Calculated properties

Q: What does r2SCAN+rVV10 give for an isolated slab with 6 metal-atom layers built from bulk P21/c Hf₀.₅Zr₀.₅O₂ in the (010) orientation (Hf and Zr in alternate planes, with 4 H2O taken up on each face per 27 Å² cell) (remark: not checked against measurements; some molecules are loosely bound and turn easily; sensitive to the arrangement of H)?
A: The effective coordination number in cation layer 1, counted from the surface with the higher vacuum level is 6.8, the effective coordination number in cation layer 2, counted from the surface with the higher vacuum level is 6.7, the effective coordination number in cation layer 3, counted from the surface with the higher vacuum level is 6.8, the effective coordination number in cation layer 4, counted from the surface with the higher vacuum level is 6.7, the effective coordination number in cation layer 5, counted from the surface with the higher vacuum level is 6.8 and the effective coordination number in cation layer 6, counted from the surface with the higher vacuum level is 6.8.